Within PBEsol ΔSCF on r2SCAN+rVV10 geometries, a surface Si atom (bonded to 3 Si, and to O of the adsorbate; 1.5 Å below the adsorbate-free surface's top heavy atom) beside reacted acetone (turned into C3H7O (with H from the slab, on Si)) on Si(100)-(2×1) with every dimer capped by one OH and one H, the OH groups aligned on one side of the row (coverage 0.85 per nm²) (remark: other products may be lower) is found to have a core-level Si 2p3/2 binding energy (from the vacuum level of the adsorbate-free surface, calibrated to one measured line) of 104.36 eV and a core-level Si 2p3/2 binding-energy shift (relative to the substrate's own line) of 0.65 eV.

Within HSE06 ΔSCF on r2SCAN+rVV10 geometries, a surface Si atom (bonded to 3 O, and to O of the adsorbate; 2.0 Å below the adsorbate-free surface's top heavy atom) beside reacted HCOOH (turned into C2H5O2 (with CH3 from the slab, on Si)) on amorphous SiO2 with 4.1 Si-CH3 per nm² (coverage 0.69 per nm²) (remark: its lab check passed, but had no case like this; one small patch, and a learned potential made the glass; other products may be lower) is found to have a core-level Si 2p3/2 binding energy (from the vacuum level of the adsorbate-free surface, calibrated to one measured line) of 108.03 eV and a core-level Si 2p3/2 binding-energy shift (relative to the substrate's own line) of -0.07 eV.